DFT results

formula	symmetry	system	theory	result
LiLaSn2O6	P4/mmm, no. 123	-	PBEsol	atomic volume 13.2 Å^3/atom
Bi5SbSe4Te5	Cm	-2.4% biaxial strain in the (001) plane	GFN1-xTB (tight binding)	atomic volume 27.6 Å^3/atom
Rb2InVF6	P-1, no. 2	-	PBE+U	unit cell dimension a 6.385 angstrom; unit-cell edge length b 6.391 angstrom; lattice parameter c 6.548 angstrom
CoFe	Cmmm, no. 65	-	PBEsol	formation energy per atom 0.00 eV/atom